Simulation summary

the reaction CHC(O)CHC* → CCHCO* + CH* on Mo(110)
functional: r2SCAN+rVV10//rev-vdW-DF2
remark: the same calculation in rev-vdW-DF2 missed its lab check
energy barrier for the surface reaction from the adsorbed initial state: 0.67 eV

CH2C(O)CHC(CH2)O(a) → CH2C(O)CHCO(a) + CH2(a) on the nickel (111) surface
functional: rev-vdW-DF2
remark: this method missed its lab check
energy barrier for the surface reaction from the adsorbed initial state: 0.98 eV

the reaction Al(CH3)ClI* → AlClI* + CH3* on Al-terminated θ-CuAl2(001)
functional: rev-vdW-DF2
remark: this method missed its lab check
energy barrier for the surface reaction from the adsorbed initial state: 0.72 eV
apparent activation barrier, referenced to the gas-phase reactant: -1.09 eV

scission of surface-bound COH into surface-bound OH and a carbon adatom on Ir(111)
functional: r2SCAN+rVV10//rev-vdW-DF2
remark: the same calculation in rev-vdW-DF2 missed its lab check
energy barrier for the surface reaction from the adsorbed initial state: 1.71 eV